Computed values

Al5GaNAs5 (space group P3m1, no. 156) by r²SCAN → average volume per atom 20.6 A^3/atom